Computed values

formula  space group  case  functional  remark  top zone-centre optical mode [cm⁻¹]
B2 CoFe  Pm-3m, cubic  -3.6% biaxial strain in the (001) plane  PET-OMat-S (machine-learned potential)  without LO-TO splitting  255